{"compound": "Mg₄Zn₃O₇", "space_group": "I4/mmm", "system": "ε_biax = -1.5% in the (001) plane", "method": "PBEsol", "energy relative to the unstrained structure [meV/atom]": 4.244, "mean in-plane normal stress in the tension-positive convention [GPa]": -4.866}